Calculated properties

LAK on r2SCAN geometries gives a hydroxyl's H at interstitial H (charge -1; with two electrons trapped on metals) in In-Ga-Zn oxide (amorphous, 5:1:6 metal atomic ratio) (remark: such values missed their lab check, which had only other elements; a learned potential made the glass; most sites may ionize in a larger cell; some sites aren't minima in HSE06; most sites include a lasting rearrangement of the glass; most sites are probably less stable than at charge +1) a size of the quadrupole coupling C_Q of ²H (mean over the 8 sites where its O is bonded to 1 In and 1 Zn) of 0.246 MHz and a size of the quadrupole coupling C_Q of ²H (mean over the 7 sites where its O is bonded to 1 In and 2 Zn) of 0.248 MHz.